Calculated properties

Crystal  Space group  System  Theory  Remark  Result
CaGa4 (101)  I4/mmm  top layer a half-occupied layer of Ca, then Ga  DFT (r2SCAN)  -  mean tensile surface stress (τ_11 + τ_22)/2 1.0 N/m
Ag2AlGaO4  P-3m1  hydrogen in an interstitial position (H_i)  r2SCAN with HSE06 band edges  further charges may be stable  PL FWHM (300 K, hole capture, initial charge -1) 0.40 eV